First-principles data

Formula; Symmetry; System; Theory; Remark; Result
clean C54-TiSi2(001) slab; -; "surface Ti atom (bonded to 7 Si, and to F of the adsorbate; level with the adsorbate-free surface's top heavy atom) beside intact adsorbed SiF4, 0.64 nm⁻² coverage"; r2SCAN ΔSCF on r2SCAN+rVV10 geometries; "its lab check passed, but had no case like this; the thin slab distorts; the surface is metastable, as it has a lower form; a bond of the surface opens"; "core-level Ti 2p3/2 binding-energy shift (relative to the substrate's own line) 0.77 eV; initial-state part of the Ti 2p3/2 shift (relative to the substrate's own line) 1.15 eV; final-state (screening) part of the Ti 2p3/2 shift (relative to the substrate's own line) -0.38 eV"
CH3CH(CH2)CH3(a) → CH3C(CH2)CH3(a) + H(a) on the Al-terminated (110) face of Al3Ti; -; -; RPBE//rev-vdW-DF2; -; activation barrier from the adsorbed reactant 1.07 eV
zinc-blende AlP; -; point defect O_P, charge state -1, O relaxed off-center; PBEsol; -; "distance from O to Al (the 2 nearest Al among the neighbors of O and of its starting site) 1.84 Å; stretching force constant between O and Al (the 2 nearest Al among the neighbors of O and of its starting site) 7.8 eV/Å²; distance from O to Al (the 3rd nearest Al among the neighbors of O and of its starting site) 1.98 Å; stretching force constant between O and Al (the 3rd nearest Al among the neighbors of O and of its starting site) 1.8 eV/Å²; distance from O to Al (the 4th nearest Al among the neighbors of O and of its starting site) 3.01 Å; stretching force constant between O and Al (the 4th nearest Al among the neighbors of O and of its starting site) 0.6 eV/Å²"
interstitial H in amorphous In-Zn oxide (In:Zn = 2:1); -; 168-atom sample no. 8; DD-PBE0; "a learned potential made the glass; the activation energy is too high, to judge by measurements; corrected for the glass's own relaxation"; long-range migration barrier from the deepest site (charge +1) 1.34 eV
dissociation of an isolated SbO2Br molecule into SbOBr and O⁻ upon capture of a free electron; -; -; PBE0-D3(BJ)//ωB97X-D3(BJ); not checked against measurements; thermochemical threshold energy at 0 K 0.77 eV
fluorosilicate glass (SiOF) with 7% F (modelled as Si36F8O68); -; one HCl molecule, at one cell's bottleneck, in a ring of 8 Si and 8 O atoms, centred 2.35 Å from the nearest atom of the undisturbed glass, closest contact H to O 1.61 Å; transition-state theory on r2SCAN+rVV10; "not checked against measurements; the glass is a bond-switching model; may hold only below about 10^5 Pa; uncertain by an order of magnitude or more; a real film may be far more permeable"; log10 of the permeability in mol/(m s Pa) (that cell's, dilute gas, 25 °C) -23.3
cleavage of the Ge–Ge bond in the Ge cluster model Ge(GeH3)F2-GeH3 by aqueous OH⁻; -; 3 additional explicit water molecules, 1 M etchant, associative mechanism; ωB97M-V/C-PCM//B3LYP-D4; this method missed its lab check; "Gibbs energy of the reactant complex relative to the separated reactants (25 °C) 45.9 kJ/mol; Gibbs energy of the first intermediate relative to the separated reactants (adduct, 25 °C) -48.2 kJ/mol; Gibbs energy of the second intermediate relative to the separated reactants (with the bond broken and a new group on the center, 25 °C) 29.2 kJ/mol; Gibbs energy of the third transition state relative to the separated reactants (H transfer, 25 °C) 49.1 kJ/mol; Gibbs energy of the product complex relative to the separated reactants (25 °C) -70.3 kJ/mol"
amorphous In-Ga-Zn oxide (In:Ga:Zn = 5:1:6); -; "H atom (neighbours Ga at 1.66 Å (which has 3 O), In at 1.88 Å (4 O); nearest O at 2.72 and 2.79 Å) at an O vacancy holding two H (charge 0; as two H on metals; the missing O was bonded to 2 In and 1 Ga; nearest metals Ga at 1.8 Å, In at 2.1 Å, Zn at 3.0 Å, In at 3.2 Å and Zn at 3.4 Å)"; LAK on r2SCAN geometries; "such values missed their lab check, which had only other elements; a learned potential made the glass; includes a lasting rearrangement of the glass"; "quadrupole coupling C_Q of ²H 0.071 MHz; field-gradient asymmetry η 0.34"
Al3Hf; I4/mmm; Hf_Al antisite paired with an Al interstitial, most stable configuration found, D0_22 phase; RPBE + dilute-defect thermodynamics; not checked against measurements; "effective (Arrhenius) formation energy at 300 °C (stoichiometric crystal) 1.96 eV; effective (Arrhenius) formation energy at 300 °C (0.2 at.% excess Al) 3.43 eV; effective (Arrhenius) formation energy at 300 °C (0.2 at.% excess Hf) 1.23 eV"
amorphous ternary oxide containing indium and gallium in a mole ratio of 1 to 2; -; "Ga atom (bonded to 4 O; 3.27 Å from the defect) at interstitial H (charge -1; as H on metal; nearest metals Ga at 1.5 Å, Ga at 2.1 Å, In at 2.8 Å, Ga at 2.8 Å and In at 2.9 Å)"; LAK on r2SCAN geometries; "such values missed their lab check; a learned potential made the glass; usually not the lowest form at this charge"; quadrupole coupling C_Q of ⁷¹Ga 13.7 MHz
non-crystalline In–Ga–Zn oxide with [In]:[Ga]:[Zn] = 4:2:3; -; "Zn atom (neighbours O at 1.99, 2.00 and 2.02 Å; H at 1.57 Å; nearest metal In at 3.06 Å; 1.57 Å from the defect) at interstitial H (charge -1; as H on metal; nearest metals Zn at 1.6 Å, In at 2.1 Å, In at 2.9 Å, In at 3.0 Å and In at 3.1 Å)"; LAK on r2SCAN geometries; "such values missed their lab check; a learned potential made the glass; usually not the lowest form at this charge"; "quadrupole coupling C_Q of ⁶⁷Zn -24.6 MHz; field-gradient asymmetry η 0.85"
HCl adsorbed on fluorinated bixbyite In2O3(111), with 10.1 F per nm²; -; coverage 0.56 per nm², intact; RPBE-D3//r2SCAN+rVV10; "not checked against measurements; one of several forms of this termination; at best metastable, as a reacted form is lower in r2SCAN+rVV10"; adsorption energy (negative if bound) -0.32 eV
W (110), bare; -; "tetrakis(dimethylamido)hafnium adsorbed on a full inhibitor layer of trimethoxy(phenyl)silane (bound by SiPh(OMe)3 → SiC9H13O3* + ½ H2; 1.3 per nm²), less one molecule per cell,, 1.48 nm² of surface per supercell"; rev-vdW-DF2//r2SCAN+rVV10; not checked against measurements; molecular adsorption energy (negative if bound) -2.35 eV
HfZrO4; Pc; La on Hf's site, polar orthorhombic phase, Hf and Zr in alternate (001) planes, charge +1, spin 1, about C1 symmetry, nucleus: O with 1 O at 2.08 Å, 1 Hf at 2.11 Å, 1 Zr at 2.12 Å and 1 La at 2.32 Å, 5.25 Å from the atom with the most spin; r2SCAN on HSE06 geometries; "a lower, rearranged state exists; the defect's images may have set the spin's place"; "quadrupole coupling eQVzz/h of ¹⁷O -8.04 MHz; net spin on the atom (in its Voronoi cell) 0.495 electrons"
La,F-codoped polar orthorhombic Hf0.5Zr0.5O2 (Pca2₁) with La on 3.12% of cation sites and F on 1.56% of anion sites; -; stress-free, one Zr16Hf15LaO63F SQS, monodomain, 1 = long axis, 3 = polarization direction with fluorite as the nonpolar reference; PBEsol; not checked against measurements; "piezoelectric constant e33 -1.49 C/m²; piezoelectric constant e31 -1.60 C/m²; piezoelectric constant e32 -1.56 C/m²; piezoelectric constant e15 -0.25 C/m²; piezoelectric constant e24 0.74 C/m²"
electron-impact ion-pair formation from gas-phase SiF(NH2)2 yielding SiF(NH2)⁺ and NH2⁻; -; -; B2GP-PLYP-D3(BJ)//ωB97X-D3(BJ); not checked against measurements; thermochemical threshold energy at 0 K 11.08 eV
the gas-phase dissociative ionization e⁻ + Ta(O)H2 → Ta(O)H + H⁺ + 2 e⁻; -; -; CCSD(T)//ωB97X-D3(BJ); "not checked against measurements; some of this molecule's thresholds have a large triples correction; a ground state's spin is unsure"; thermochemical threshold energy at 0 K 16.90 eV
gas-phase dissociative ionization e⁻ + PdH(acac) → Pd(acac) + H⁺ + 2 e⁻; -; acac: acetylacetonato; r2SCAN-D4//ωB97X-D3(BJ); not checked against measurements; thermochemical threshold energy at 0 K 16.00 eV
aqueous reaction of the OH⁻ ion with NbO(OH)2-NHNbO(OH)2 (a model cluster for the oxidised surface of niobium nitride) that breaks the Nb–N bond; -; 3 more waters included explicitly, 1 mol dm⁻³ etchant, proceeds by hydrolysis; ωB97M-V/C-PCM//B3LYP-D4; "this method missed its lab check; the metal has fewer neighbors than in many solids, so may react far more easily than its film; the metal may hold too few waters; ωB97M-V's barriers on metals are below measured ones; forms with a further bridge, which can be much lower, were left out"; "Gibbs energy barrier at 25 °C (largest rise from the reactants or any minimum reached first) 61.9 kJ/mol; log10 of the Eyring rate per bond in s⁻¹ (25 °C, 1 mol/L of etchant) 2.0"
gas-phase reaction AlH2(MeCp) → AlH + cyclo[C(CH3)CHCH2CHCH]; -; -; transition-state theory on ωB97M(2)//PBE0-D3(BJ) with Lindemann falloff; "the same calculation in ωB97M-V missed its lab check on main-group rates; a bond opens before this saddle, over an unknown barrier"; log10 of an upper bound on the rate constant in s⁻¹ (300 °C, in 100 Pa of N2) -6.7
an O vacancy near the interface of amorphous HfO2 on amorphous Al2O3; -; 5.1 Å into the amorphous Al2O3 from interface 2, at a site bonded to 3 Al, Fermi level at the VBM of amorphous HfO2, against O2 molecules; HISS; "one site in one model; not converged with the cell's size; not checked against measurements"; formation energy (charge +1) 2.63 eV
amorphous SiO2 with 4.1 OH per nm², carrying the product of O-H* + MoCp2H2 → O-MoH(C5H5)2* + H2; -; reaction MoH(C5H5)2* + H2 → MoH2(C5H5)2* + H* (with that H on an atom that held the fragment), 1.45 nm² cell; rev-vdW-DF2//r2SCAN+rVV10; "not checked against measurements; an approximate top, which may be no true saddle; one patch of a glass that a learned potential made; the precursor's own reaction is doubtful; the slab has a lower form"; "activation barrier (from the adsorbed state) 1.21 eV; transition-state energy (relative to the separated reactants) 1.07 eV"
gas-phase ion-pair formation e⁻ + iPrNH2 → iPr⁺ + NH2⁻ + e⁻; -; parent molecule: isopropylamine; r2SCAN-D4//ωB97X-D3(BJ); not checked against measurements; thermochemical threshold energy at 0 K 10.11 eV
amorphous HfO2 with 6.7×10¹⁴ OH/cm²; -; "tetrakis(dimethylamido)hafnium adsorbed on a full inhibitor layer of (dimethylamino)trimethylsilane (bound by SiMe3(NMe2) + H* → SiC3H9* + C2H7N; 2.5 per nm²), less one molecule per cell,, 1.19 nm² of surface per supercell"; transition-state theory on optB88-vdW//r2SCAN+rVV10; "not checked against measurements; one patch of a glass that a learned potential made; with estimated vibrations"; "Arrhenius activation energy of molecular desorption (250 °C) 1.21 eV; log10 of the rate constant of molecular desorption in s⁻¹ (150 °C) 4.6; log10 of the rate constant of molecular desorption in s⁻¹ (250 °C) 7.4; log10 of the rate constant of molecular desorption in s⁻¹ (350 °C) 9.3"
polar orthorhombic ZrO2; -; point defect Si_Zr; r2SCAN; -; "Bader charge of the Si atom (defect charge 0) 3.28 e; Bader charge of the Si atom (defect charge -1) 2.52 e; Bader charge of the Si atom (defect charge -2) 1.90 e"
the gas-phase ligand exchange Pt(MeCp)(CH3)3 + BH3 → PtH(MeCp)(CH3)2 + BH2CH3; -; -; r2SCAN-D4//ωB97X-D3(BJ); not checked against measurements; reaction enthalpy at 298 K -72.2 kJ/mol
scission of chemisorbed CH3NH2 into adsorbed CH3NH and adsorbed H on CsCl-type RuSi(110) with Ru/Si termination; -; -; harmonic transition-state theory on r2SCAN+rVV10//rev-vdW-DF2; the same calculation in rev-vdW-DF2 missed its lab check on barriers; "log10 of the forward rate constant in s⁻¹ (200 °C) -0.4; log10 of the forward rate constant in s⁻¹ (300 °C) 1.9; log10 of the forward rate constant in s⁻¹ (400 °C) 3.6; log10 of the backward rate constant in s⁻¹ (300 °C, per site at unit coverages) 5.1; log10 of the reaction probability per collision from the gas (300 °C) -4.3"
gas-phase reaction GaMe2(OiPr) + NH3 → GaMe2(NH2) + iPrOH; -; -; transition-state theory on ωB97M-V//PBE0-D3(BJ); "not checked against measurements; the saddle lies below the separated products; the reactants first form a complex; the barrier from the reactants' complex may be much higher"; "log10 of the rate per molecule in s⁻¹ under 100 Pa of the co-reactant (200 °C) 3.3; log10 of the rate per molecule in s⁻¹ under 100 Pa of the co-reactant (300 °C) 3.1; log10 of the rate per molecule in s⁻¹ under 100 Pa of the co-reactant (400 °C) 3.0"
transition state of the gas-phase reaction Hf(CH3)2Cp2 + cyclo[OSiH2OSiH2OSiH2OSiH2] → Hf(OSiH2OSiH2OSiH2OSiH2CH3)(CH3)Cp2; -; "singlet path; second reactant: a molecular model of a siloxane ring of four Si; surface modeled: silica"; ωB97X-D3(BJ); -; "Si-C distance (forming bond) 2.31 Å; Si-C Mayer bond order (forming bond) 0.49"
gas-phase dissociative electron attachment e⁻ + WF5(SMe) → WF5⁻ + SMe; -; -; PBE0-D3(BJ)//ωB97X-D3(BJ); not checked against measurements; thermochemical threshold energy at 0 K 0.09 eV
the gas-phase abstraction MoF6 + CH3 → MoF5 + CH3F; -; -; ωB97M-V//ωB97X-D3(BJ); this method missed its lab check on transition metals' reaction enthalpies; "reaction enthalpy at 298 K -120.0 kJ/mol; Gibbs energy of reaction at 100 °C and 1 bar -134.8 kJ/mol; Gibbs energy of reaction at 200 °C and 1 bar -138.0 kJ/mol; Gibbs energy of reaction at 300 °C and 1 bar -140.8 kJ/mol; Gibbs energy of reaction at 400 °C and 1 bar -143.2 kJ/mol"
OH-terminated disordered RuO2 layer on Ru(0001) at 3.8 OH/nm², modelling native ruthenium oxide; -; reaction O-H* + RuO4 → O-RuO3(OH)*, 1.57 nm² of surface per supercell; RPBE//r2SCAN+rVV10; "not checked against measurements; its electronic state is in doubt; one patch of a glass that a learned potential made; other bonds change too"; reaction energy (from the separated reactants to the adsorbed products, with the surface annealed) 0.06 eV